Formula & Space group & Functional & Result \\
\hline
Ti2MoNi & P4/mmm & SevenNet-0 (machine-learned potential) & isotropic shear modulus μ (Hill approximation) 9.13 GPa; aggregate Young's modulus Y (VRH) 26.95 GPa; elastic modulus C$_{11}$ 231.3 GPa; elastic modulus C$_{12}$ 170.6 GPa; elastic modulus C$_{13}$ 164.8 GPa; elastic modulus C$_{33}$ 219.3 GPa \\
Na$_{3}$InI$_{2}$Cl$_{4}$ & P$\bar{1}$ & PBEsol & isotropic shear modulus μ (Hill approximation) 7.30 GPa; aggregate Young's modulus Y (VRH) 19.42 GPa; frequency of the highest optical mode at Γ in the computed cell 231.1 1/cm; enthalpy of mixing ΔH$_{mix}$ from the R$\bar{3}$ end members Na$_{3}$InCl$_{6}$ and Na$_{3}$InI$_{6}$ 14.97 meV/atom; polycrystalline Poisson's ratio ν (Hill average) 0.330; longitudinal wave velocity of the polycrystalline aggregate 2.947 km s⁻¹ \\
Ba4SSe3 & P4/mmm & PET-OMAD-S (machine-learned potential) & isotropic shear modulus μ (Hill approximation) 21.20 GPa; aggregate Young's modulus Y (VRH) 53.97 GPa; elastic modulus C$_{11}$ 66.19 GPa; elastic modulus C$_{12}$ 38.48 GPa; elastic modulus C$_{13}$ 13.77 GPa; elastic modulus C$_{33}$ 91.50 GPa \\
WNi2 & Immm & SevenNet-l3i5 (machine-learned potential) & isotropic shear modulus μ (Hill approximation) 79.38 GPa; aggregate Young's modulus Y (VRH) 215.6 GPa; polycrystalline Poisson's ratio ν (Hill average) 0.358; longitudinal wave velocity of the polycrystalline aggregate 5.177 km s⁻¹; transverse elastic wave velocity in the polycrystal 2.435 km s⁻¹; Debye characteristic temperature from elastic data 352.0 K \\
Zr$_{3}$Co$_{6}$AlIn$_{2}$ & Immm & PET-OMat-S (machine-learned potential) & isotropic shear modulus μ (Hill approximation) 76.13 GPa; aggregate Young's modulus Y (VRH) 193.9 GPa; frequency of the highest optical mode at Γ in the computed cell 293.2 1/cm; enthalpy of mixing ΔH$_{mix}$ from the Fm$\bar{3}$m end members ZrCo$_{2}$Al and ZrCo$_{2}$In 1.472 meV/atom; polycrystalline Poisson's ratio ν (Hill average) 0.274; longitudinal wave velocity of the polycrystalline aggregate 5.467 km s⁻¹ \\
HfRuI6 & P-31m & PET-MAD-S 1.6+D3(BJ) (machine-learned potential) & isotropic shear modulus μ (Hill approximation) 12.41 GPa; aggregate Young's modulus Y (VRH) 29.67 GPa; elastic modulus C$_{11}$ 27.48 GPa; elastic modulus C$_{12}$ 5.86 GPa; elastic modulus C$_{13}$ 5.94 GPa; elastic modulus C$_{33}$ 66.34 GPa \\
Ba$_{3}$Sc$_{2}$O$_{7}$ & I4/mmm & MACE-MPA-0 (machine-learned potential) & isotropic shear modulus μ (Hill approximation) 39.52 GPa; aggregate Young's modulus Y (VRH) 104.0 GPa; elastic modulus C$_{11}$ 181.9 GPa; elastic modulus C$_{12}$ 60.40 GPa; elastic modulus C$_{13}$ 55.21 GPa; elastic modulus C$_{33}$ 147.1 GPa \\
Al$_{2}$AsSb & P3m1 & MACE-MPA-0 (machine-learned potential) & isotropic shear modulus μ (Hill approximation) 28.74 GPa; aggregate Young's modulus Y (VRH) 74.53 GPa; elastic modulus C$_{11}$ 97.31 GPa; elastic modulus C$_{12}$ 41.94 GPa; elastic modulus C$_{13}$ 38.01 GPa; elastic modulus C$_{33}$ 121.1 GPa \\
HfW5Ga2 & P-4m2 & PET-OMat-S (machine-learned potential) & isotropic shear modulus μ (Hill approximation) 97.37 GPa; aggregate Young's modulus Y (VRH) 253.2 GPa; elastic modulus C$_{11}$ 396.4 GPa; elastic modulus C$_{12}$ 125.4 GPa; elastic modulus C$_{13}$ 119.1 GPa; elastic modulus C$_{33}$ 379.4 GPa \\
Al$_{5}$P$_{2}$As$_{2}$Sb & I$\bar{4}$m2 & PET-OMAD-S (machine-learned potential) & isotropic shear modulus μ (Hill approximation) 35.42 GPa; aggregate Young's modulus Y (VRH) 90.77 GPa; elastic modulus C$_{11}$ 119.1 GPa; elastic modulus C$_{12}$ 34.68 GPa; elastic modulus C$_{13}$ 53.17 GPa; elastic modulus C$_{33}$ 102.0 GPa \\
Rb$_{3}$ScAl$_{2}$Sb$_{3}$H$_{3}$ & R3 & PBEsol & isotropic shear modulus μ (Hill approximation) 11.22 GPa; aggregate Young's modulus Y (VRH) 29.13 GPa; frequency of the highest optical mode at Γ in the computed cell 1566 1/cm; enthalpy of mixing ΔH$_{mix}$ from the P3m1 end members RbScSbH and RbAlSbH 17.27 meV/atom; polycrystalline Poisson's ratio ν (Hill average) 0.298; longitudinal wave velocity of the polycrystalline aggregate 3.275 km s⁻¹ \\
Ta3Pt & Pm-3n & HISS & isotropic shear modulus μ (Hill approximation) 129.8 GPa; aggregate Young's modulus Y (VRH) 332.5 GPa; elastic modulus C$_{11}$ 506.5 GPa; elastic modulus C$_{12}$ 126.8 GPa; elastic modulus C$_{44}$ 100.1 GPa; polycrystalline Poisson's ratio ν (Hill average) 0.281 \\
Cd$_{2}$Sn$_{2}$AsP$_{3}$ & C2 & PBEsol & isotropic shear modulus μ (Hill approximation) 28.52 GPa; aggregate Young's modulus Y (VRH) 74.21 GPa; polycrystalline Poisson's ratio ν (Hill average) 0.301; longitudinal wave velocity of the polycrystalline aggregate 4.438 km s⁻¹; transverse elastic wave velocity in the polycrystal 2.369 km s⁻¹ \\
Ga$_{2}$PbBr$_{6}$ & R3 & SevenNet-0+D3(BJ) (machine-learned potential) & isotropic shear modulus μ (Hill approximation) 4.04 GPa; aggregate Young's modulus Y (VRH) 11.02 GPa; elastic modulus C$_{11}$ 21.84 GPa; elastic modulus C$_{12}$ 9.53 GPa; elastic modulus C$_{13}$ 8.19 GPa; elastic modulus C$_{33}$ 26.82 GPa \\
BaIr$_{2}$As$_{2}$ & I4/mmm & PET-OMat-S (machine-learned potential) & isotropic shear modulus μ (Hill approximation) 38.31 GPa; aggregate Young's modulus Y (VRH) 99.43 GPa; elastic modulus C$_{11}$ 166.9 GPa; elastic modulus C$_{12}$ 59.08 GPa; elastic modulus C$_{13}$ 54.60 GPa; elastic modulus C$_{33}$ 95.60 GPa \\
In$_{2}$GaAlSb$_{4}$ & I$\bar{4}$ & PET-OMat-S+D3(BJ) (machine-learned potential) & isotropic shear modulus μ (Hill approximation) 22.42 GPa; aggregate Young's modulus Y (VRH) 57.89 GPa; elastic modulus C$_{11}$ 65.26 GPa; elastic modulus C$_{12}$ 36.42 GPa; elastic modulus C$_{13}$ 36.50 GPa; elastic modulus C$_{33}$ 65.69 GPa \\